Cu2HgSSe3Si in Pmn21, no. 31 / r2SCAN+rVV10 / magnetic moment per atom 0.00 μ_B/atom
Zn2TeO5 in C2/c / r2SCAN / magnetic moment per atom 0.00 μ_B/atom
Mg7Zn16PbAs16 in C2/m / B3LYP / magnetic moment per atom 0.00 μ_B/atom
rhodium arsenide RhAs in Pnma, no. 62 / r2SCAN / magnetic moment per atom 0.00 μ_B/atom
Mg2CdZn2Te5 in I-4m2 / r2SCAN+rVV10 / magnetic moment per atom 0.00 μ_B/atom
europium copper phosphide EuCu4P3 in P4/mmm, no. 123 / r2SCAN+rVV10 (remark: the magnetic order is undecided) / magnetic moment per atom 0.83 μ_B/atom
zirconium iron phosphide Zr2Fe12P7 in P-6, no. 174 / r2SCAN (remark: the magnetic order is undecided) / magnetic moment per atom 0.00 μ_B/atom
Li2S4SiZn in I-4, no. 82 / r2SCAN / magnetic moment per atom 0.00 μ_B/atom
NaAg7Ga8Se8S8 in P1 / r2SCANh / magnetic moment per atom 0.00 μ_B/atom
Dy3NSe3 in Pnma / r2SCAN+D4 (remark: 4f moments left out) / magnetic moment per atom 0.00 μ_B/atom
orthorhombic PRuZr / r2SCAN / magnetic moment per atom 0.00 μ_B/atom
Rb7Na4AgCe4F24 in P1 / r2SCAN+U (remark: the magnetic order is undecided) / magnetic moment per atom 0.10 μ_B/atom
copper mercury sulfide Cu2Hg3S4 in C2/c, no. 15 / r2SCAN / magnetic moment per atom 0.00 μ_B/atom
BaGd2O10Si3 in P21/m, no. 11 / r2SCAN / magnetic moment per atom 0.00 μ_B/atom
intermetallic LaCu4 in I-4m2, no. 119 / PBEsol / magnetic moment per atom 0.00 μ_B/atom
LaCuOSe in P4/nmm / r2SCAN / magnetic moment per atom 0.00 μ_B/atom
1:2 ordered perovskite Ba3MgO9Ta2 / r2SCAN / magnetic moment per atom 0.00 μ_B/atom
Na2P2Si in Ibam, no. 72 / r2SCAN / magnetic moment per atom 0.00 μ_B/atom
Mg8Hg7CdZn16S32 in P-42m / r2SCANh / magnetic moment per atom 0.00 μ_B/atom
intermetallic ZrCuAl in Imma, no. 74 / r2SCAN / magnetic moment per atom 0.35 μ_B/atom
titanium niobium carbide Ti3NbC2 in R-3m, no. 166 / r2SCAN / magnetic moment per atom 0.00 μ_B/atom
AsGa3SeTe2 in Cm, no. 8 / r2SCAN+rVV10 / magnetic moment per atom 0.00 μ_B/atom
Pd5Au2Sb in I4/mmm / r2SCAN / magnetic moment per atom 0.00 μ_B/atom
lithium indium aluminum telluride Li2InAlTe4 in I-4, no. 82 / r2SCAN+rVV10 / magnetic moment per atom 0.00 μ_B/atom
zirconium selenide Zr2Se in P63/mmc, no. 194 / r2SCAN / magnetic moment per atom 0.00 μ_B/atom
Ba16Zr3Ti12IrO48 in R3m / r2SCAN (remark: the magnetic order is undecided) / magnetic moment per atom 0.01 μ_B/atom
intermetallic Y4MgGa12 in Im-3m, no. 229 / r2SCAN / magnetic moment per atom 0.00 μ_B/atom
ordered In1.5Ga0.5O3 in Ia-3, no. 206 / r2SCAN / magnetic moment per atom 0.00 μ_B/atom
thallium magnesium fluoride Tl4Mg3F10 in I4/mmm, no. 139 / r2SCAN / magnetic moment per atom 0.00 μ_B/atom
B2O6SnZn in R-3, no. 148 / r2SCAN+rVV10 / magnetic moment per atom 0.00 μ_B/atom
neodymium gallium carbide Nd3GaC3 in P63/m, no. 176 / r2SCAN+D4 (remark: 4f moments left out) / magnetic moment per atom 0.00 μ_B/atom
intermetallic MnFe2 in Cmcm, no. 63 / r2SCAN / magnetic moment per atom 0.00 μ_B/atom